[DFT-LDA] CaCl4Mg in C2/m, C2/m order with 50% unlike pairs (remark: doubtful: it includes the strain energy of another functional's geometry): energy relative to the P-3m1 order = -9.199 meV/atom
[MACE-MPA-0 (machine-learned potential)] MgO2Zn in R-3m: energy relative to the P-3m1 order = -2.043 meV/atom
[LAK] Ti2CN in P3m1 (remark: doubtful: it includes the strain energy of another functional's geometry): energy relative to the P-3m1 order = -14.39 meV/atom
[PET-MAD-S 1.6 (machine-learned potential)] AlCNbTi in P-6m2, P-6m2 order with 33% unlike pairs: energy relative to the P-3m1 order = -28.28 meV/atom